SiClF3 in R3m was studied in r2SCAN+rVV10, where its theoretical density equals 2.06 g cm⁻³, its energy relative to the most stable decomposition products equals 27 meV/atom and its cohesive energy (E_coh) equals 4.66 eV atom⁻¹.

LiSrBi in Pnma, orthorhombic was studied in r2SCAN+rVV10, where its theoretical density equals 5.89 g cm⁻³, its energy relative to the most stable decomposition products equals -84 meV/atom and its cohesive energy (E_coh) equals 3.05 eV atom⁻¹.

AcOI in P4/nmm was studied in r2SCAN+rVV10, where its theoretical density equals 7.35 g cm⁻³, its energy relative to the most stable decomposition products equals -191 meV/atom and its cohesive energy (E_coh) equals 5.82 eV atom⁻¹.

CsNbBr6 in R-3 was studied in GGA-PBE, where its theoretical density equals 3.77 g cm⁻³, its energy relative to the most stable decomposition products equals -30 meV/atom and its cohesive energy (E_coh) equals 3.15 eV atom⁻¹.